DFT results

## caesium hexachlorogermanate [Fm-3m], holes
r2SCAN + spin-orbit coupling results
S at carrier concentration 1e+18 cm⁻³ and T = 900 K: 834 uV/K
S at carrier concentration 1e+19 cm⁻³ and T = 900 K: 636 uV/K
S at carrier concentration 1e+20 cm⁻³ and T = 900 K: 438 uV/K
S at carrier concentration 1e+21 cm⁻³ and T = 900 K: 239 uV/K